First-principles data

ZnCaBa (I4mm) | r2SCAN meta-GGA | volume: 36.3 Å³ per atom